Task: estimate the an estimate of Ce³⁺'s light (r2SCAN+U ΔSCF and a learned potential's force constants, scaled to measurement) result for Sr₂LaAlO₅ (Ima2, #46) (site: Sr2).
Answer: estimated Ce³⁺ 5d–4f photoluminescence (PL) energy 2.27 eV